Simulation summary

With HSE06 at r2SCAN's lattice, we obtain for Si on Al's site in alpha-Al2O3 in R-3c (charge -1, C3 symmetry) a mean separation of the defect's silicon atom from 3 neighbouring oxygen atoms of 1.712 Å.
Calculations on a silicon substitutional on hafnium paired with a silicon substitutional on hafnium (Si_Hf–Si_Hf) in monoclinic hafnia (defect charge 0, C1 point symmetry) with HSE06 at r2SCAN's lattice yield an avg. Si–O separation (3 O neighbours, Si of the defect nearer to its closest O) of 1.657 Å and an average distance to 3 neighbouring O atoms from the defect Si whose closest O is further away of 1.744 Å.
With HSE06 at r2SCAN's lattice, we obtain for a silicon substitutional on zirconium (Si_Zr) in m-zirconium dioxide (defect charge 0, C1 point symmetry) (remark: the structure may be metastable in r2SCAN) a mean separation of the defect's silicon atom from 3 neighbouring oxygen atoms of 1.651 Å.